First-principles data

| Crystal | Space group | Functional | Width of hyperbolic range [eV] | Mean interband ε2 from 800 to 2500 nm |
|---|---|---|---|---|
| La$_{2}$NiAu$_{3}$Ge$_{4}$ | P$\bar{4}$m2, #115 | r2SCAN | 0.00 | 29 |
| La$_{2}$Zn$_{4}$In$_{3}$Al | P$\bar{4}$m2, #115 | r2SCAN | 0.00 | 30 |
| LaPd$_{3}$B | P4mm, #99 | r2SCAN | 0.00 | 33 |
| LaPdGa2Ge | Imm2 | r2SCAN | 0.08 | 33 |
| Ag$_{2}$Ga$_{3}$Al$_{4}$ | C2/m, #12 | r2SCAN | 0.00 | 86 |
| La2Mg4NiPt | Amm2 | r2SCAN | 0.00 | 35 |
| Y$_{3}$MgCu$_{8}$ | R3m, #160 | r2SCAN | 0.00 | 46 |
| Ca$_{2}$ScAg$_{3}$ | P4/mmm, #123 | r2SCAN | 0.00 | 27 |
| Sr$_{2}$Ag$_{3}$Zn$_{4}$Sn | P$\bar{4}$m2, #115 | r2SCAN | 0.00 | 44 |
| LaAl8 | I4/mmm | r2SCAN | 0.00 | 80 |
| Mg$_{2}$Ni$_{2}$Ge | Immm, #71 | r2SCAN | 0.00 | 30 |
| Y$_{2}$In$_{3}$Si | Pmm2, #25 | r2SCAN | 0.00 | 34 |
| CaAu2ZnAl | I-4m2 | r2SCAN | 0.00 | 34 |
| Y6P3SeS2 | C2/m | r2SCAN | 0.00 | 3.1 |
| YAg2Zn4 | I4/mmm | r2SCAN | 0.00 | 31 |
| Sr$_{2}$Cu$_{3}$AgGa$_{4}$ | P$\bar{4}$m2, #115 | r2SCAN | 0.00 | 34 |